Si₂N₂O with an amorphous structure, reaction Si-N + HF → Si-F + H-N of one molecule with one Si-N bond, at one 1.75 Å bond picked as typical, with the attacked Si bonded to 1 O and 3 N, and the leaving N to 3 Si at angles of 87° and 134° to the bond, with the molecule beside it, before it reacts by r²SCAN+rVV10 (remark: a learned potential made the glass) -> q_Bader(attacked Si) 3.13 e, net Bader charge on the departing N -2.26 e, Bader charge on the F atom of the molecule -0.80 e, AIM charge on the hydrogen atom being transferred 0.75 e
amorphous SiO2, reaction Si-O + H2 → Si-H + H-O of one molecule with one Si-O bond, at one 1.64 Å bond picked for a low product, with the attacked Si bonded to 4 O, and the leaving O to 2 Si at an angle of 157° to the bond, at the transition state by r²SCAN+rVV10 (remark: a learned potential made the glass) -> q_Bader(attacked Si) 3.21 e, net Bader charge on the departing O -1.52 e, AIM charge on the attacking hydrogen atom from the reactant molecule -0.55 e, AIM charge on the hydrogen atom being transferred 0.49 e
hydrogenated a-SiCN containing 39 atom % H (Si₃₆N₂₂C₂₈H₅₄ supercell), reaction Si-N + HF → Si-F + H-N of one molecule with one Si-N bond, at one 1.77 Å bond picked as typical, with the attacked Si bonded to 1 N and 3 C, and the leaving N to 3 Si at angles of 113° and 119° to the bond, in the product by r²SCAN+rVV10 (remark: the glass is a bond-switching model) -> q_Bader(attacked Si) 2.89 e, net Bader charge on the departing N -2.01 e, Bader charge on the F atom of the molecule -0.87 e, AIM charge on the hydrogen atom being transferred 0.47 e
OSG network (SiCOH) of composition Si₃₀C₁₀O₅₅H₃₀ with a third as many CH3 groups as silicon atoms, reaction Si-O + HF → Si-F + H-O of one molecule with one Si-O bond, single typical site, bond length 1.6 Å, target Si coordination: 4 O, leaving O coordination: 2 Si, bond angle at O: 164°, molecule alongside but not yet reacted by r²SCAN+rVV10 (remark: the glass is a bond-switching model) -> q_Bader(attacked Si) 3.28 e, net Bader charge on the departing O -1.64 e, Bader charge on the F atom of the molecule -0.81 e, AIM charge on the hydrogen atom being transferred 0.76 e
methyl-terminated OSG (SiCOH) with Me/Si ≈ 0.67 (Si₂₇C₁₈O₄₅H₅₄ cell), reaction Si-CH3 + CH3OH → Si-OCH3 + CH4 of one molecule with one Si-CH3 bond, precursor complex at one representative site, r(Si–C) = 1.85 Å, first shell of attacked Si: 3 O + 1 C, of leaving C: 3 H + 1 Si, at 111°, 111° and 111° from the C–Si bond by r²SCAN+rVV10 (remark: the glass is a bond-switching model) -> q_Bader(attacked Si) 3.16 e, net Bader charge on the departing C -0.79 e, Bader charge on the O atom of the molecule -1.20 e, AIM charge on the hydrogen atom being transferred 0.63 e
bridged organosilica glass (SiCOH) with 25% CH₂ and 75% O bridges (simulated as Si₃₂C₁₆O₄₈H₃₂), reaction Si-C + H2 → Si-H + H-C of one molecule with one Si-C bond, prior to the molecule's approach to one 1.86 Å bond taken as typical, where the attacked silicon bonds to 2 O and 2 C and the departing carbon to 2 H and 2 Si, making angles of 107°, 110° and 115° with the bond by r²SCAN+rVV10 (remark: the glass is a bond-switching model) -> q_Bader(attacked Si) 3.04 e, net Bader charge on the departing C -1.40 e
borophosphosilicate glass with three B and two P to 14 Si (modelled as Si28B6P4O75), reaction Si-O + HF → Si-F + H-O of one molecule with one Si-O bond, at one 1.61 Å bond picked as typical, with the attacked Si bonded to 4 O, and the leaving O to 2 Si at an angle of 137° to the bond, before the molecule comes by r²SCAN+rVV10 (remark: the glass is a bond-switching model) -> q_Bader(attacked Si) 3.27 e, net Bader charge on the departing O -1.63 e
hydrogenated a-Si containing 10 atomic percent hydrogen (represented by H₁₂Si₁₀₈), reaction Si-H + H2O → Si-OH + H2 of one molecule with one Si-H bond, at one 1.5 Å bond picked for a low product, with the attacked Si bonded to 1 H and 3 Si, and the leaving H to 1 Si, with the molecule beside it, before it reacts by r²SCAN+rVV10 (remark: a learned potential made the glass) -> q_Bader(attacked Si) 0.74 e, net Bader charge on the departing H -0.62 e, Bader charge on the O atom of the molecule -1.24 e, AIM charge on the hydrogen atom being transferred 0.61 e
a-SiC:H with 42 at.% H (modeled as Si₄₀C₄₄H₆₀), reaction Si-H + NH3 → Si-NH2 + H2 of one molecule with one Si-H bond, at one 1.5 Å bond picked for a low product, with the attacked Si bonded to 1 H and 3 C, and the leaving H to 1 Si, in the product by r²SCAN+rVV10 (remark: the glass is a bond-switching model) -> q_Bader(attacked Si) 2.85 e, Bader charge on the N atom of the molecule -1.63 e
a-SiN:H ([H] = 20 at.%, cell composition Si₄₄N₆₂H₂₆), reaction Si-H + HBr → Si-Br + H2 of one molecule with one Si-H bond, at one 1.47 Å bond picked for a low transition state, with the attacked Si bonded to 1 H and 3 N, and the leaving H to 1 Si, in the product by r²SCAN+rVV10 (remark: the glass is a bond-switching model; the molecule splits at another bond first) -> q_Bader(attacked Si) 2.94 e, Bader charge on the Br atom of the molecule -0.69 e
silicon-rich hydrogenated amorphous silicon nitride (SiN:H) with 13% H (modelled as Si52N56H16), reaction Si-N + HF → Si-F + H-N of one molecule with one Si-N bond, at one 1.71 Å bond picked as typical, with the attacked Si bonded to 1 H and 3 N, and the leaving N to 3 Si at angles of 115° and 118° to the bond, at the transition state by r²SCAN+rVV10 (remark: the glass is a bond-switching model; the attacked bond doesn't fully break) -> q_Bader(attacked Si) 2.98 e, net Bader charge on the departing N -2.12 e, Bader charge on the F atom of the molecule -0.83 e, AIM charge on the hydrogen atom being transferred 0.52 e
hydrogenated a-SiCN containing 21 atom % H (Si₄₆N₃₂C₂₆H₂₈ supercell), reaction Si-H + HF → Si-F + H2 of one molecule with one Si-H bond, at one 1.49 Å bond picked for a low transition state, with the attacked Si bonded to 1 H, 1 N and 2 C, and the leaving H to 1 Si, before the molecule comes by r²SCAN+rVV10 (remark: the glass is a bond-switching model) -> q_Bader(attacked Si) 2.78 e, net Bader charge on the departing H -0.68 e
organosilica glass (SiCOH) with equimolar CH3 and Si (model composition Si₂₂C₂₂O₃₃H₆₆), reaction Si-CH3 + NH3 → Si-NH2 + CH4 of one molecule with one Si-CH3 bond, at one 1.84 Å bond picked for a low transition state, with the attacked Si bonded to 3 O and 1 C, and the leaving C to 3 H and 1 Si at angles of 111°, 111° and 112° to the bond, before the molecule comes by r²SCAN+rVV10 (remark: the glass is a bond-switching model) -> q_Bader(attacked Si) 3.14 e, net Bader charge on the departing C -0.73 e
SiOCN (amorphous, 11 at% H, model formula Si₄₀O₄₀N₁₈C₁₀H₁₄), reaction Si-N + HF → Si-F + H-N of one molecule with one Si-N bond, at one 1.75 Å bond picked for a low product, with the attacked Si bonded to 2 O and 2 N, and the leaving N to 3 Si at angles of 125° and 126° to the bond, with the molecule beside it, before it reacts by r²SCAN+rVV10 (remark: the glass is a bond-switching model) -> q_Bader(attacked Si) 3.17 e, net Bader charge on the departing N -2.26 e, Bader charge on the F atom of the molecule -0.78 e, AIM charge on the hydrogen atom being transferred 0.71 e
Si₃N₄ with an amorphous structure, reaction Si-N + H2S → Si-SH + H-N of one molecule with one Si-N bond, product structure, from one representative bond of length 1.74 Å between the attacked Si (bound to 4 N) and the departing N (bound to 3 Si, at 109° and 130° to the bond) by r²SCAN+rVV10 (remark: a learned potential made the glass; other bonds change too; the attacked bond doesn't fully break) -> q_Bader(attacked Si) 3.02 e, net Bader charge on the departing N -2.06 e, Bader charge on the S atom of the molecule -0.76 e, AIM charge on the hydrogen atom being transferred 0.47 e
amorphous Si₄₂C₁₀O₆₄ cell representing H-free SiOC with 9 at.% C, reaction Si-O + NH3 → Si-NH2 + H-O of one molecule with one Si-O bond, transition state for attack on a representative 1.61 Å Si–O bond, attacked Si coordinated by 4 O, leaving O by 2 Si at 129° to that bond by r²SCAN+rVV10 (remark: the glass is a bond-switching model; the attacked bond doesn't fully break) -> q_Bader(attacked Si) 3.24 e, net Bader charge on the departing O -1.50 e, Bader charge on the N atom of the molecule -1.56 e, AIM charge on the hydrogen atom being transferred 0.62 e
FSG (SiOF) with 7 at.% F (modeled as Si₃₆F₈O₆₈), reaction Si-O + NH3 → Si-NH2 + H-O of one molecule with one Si-O bond, reacted configuration for one typical 1.62 Å bond, starting first shell of attacked Si: 4 O, of departing O: 2 Si, starting angle at O 142° by r²SCAN+rVV10 (remark: the glass is a bond-switching model) -> q_Bader(attacked Si) 3.23 e, net Bader charge on the departing O -1.52 e, Bader charge on the N atom of the molecule -1.64 e, AIM charge on the hydrogen atom being transferred 0.68 e
amorphous SiOₓ with x = 1.5 (modelled as Si44O66), reaction Si-O + H2O → Si-OH + H-O of one molecule with one Si-O bond, at one 1.6 Å bond picked as typical, with the attacked Si bonded to 4 O, and the leaving O to 2 Si at an angle of 156° to the bond, in the product by r²SCAN+rVV10 (remark: the glass is a bond-switching model; the attacked bond doesn't fully break) -> q_Bader(attacked Si) 3.28 e, net Bader charge on the departing O -1.52 e, Bader charge on the O atom of the molecule -1.43 e, AIM charge on the hydrogen atom being transferred 0.68 e
SiBCN (amorphous, 8 at% H, model formula Si₂₈B₂₄N₅₄C₈H₁₀), reaction Si-N + NH3 → Si-NH2 + H-N of one molecule with one Si-N bond, at one 1.71 Å bond picked for a low transition state, with the attacked Si bonded to 2 N and 1 C, and the leaving N to 3 Si at angles of 112° and 114° to the bond, at the transition state by r²SCAN+rVV10 (remark: the glass is a bond-switching model; the attacked bond doesn't fully break) -> q_Bader(attacked Si) 2.94 e, net Bader charge on the departing N -2.14 e, Bader charge on the N atom of the molecule -1.56 e, AIM charge on the hydrogen atom being transferred 0.47 e
a-SiO₂ with OH:Si = 1:6 (Si₃₆O₇₅H₆ cell), reaction Si-OH + HF → Si-F + H2O of one molecule with one Si-OH bond, at one 1.6 Å bond picked for a low product, with the attacked Si bonded to 4 O, and the leaving O to 1 H and 1 Si at an angle of 118° to the bond, with the molecule beside it, before it reacts by r²SCAN+rVV10 (remark: the glass is a bond-switching model) -> q_Bader(attacked Si) 3.26 e, net Bader charge on the departing O -1.47 e, Bader charge on the F atom of the molecule -0.79 e, AIM charge on the hydrogen atom being transferred 0.76 e